Computed values

Task: estimate the HSE06 hybrid DFT result for Ru4SbAs3S4 in P1.
Answer: mixing energy relative to RuAsS and RuSbS in the P21 structure 31.27 meV atom⁻¹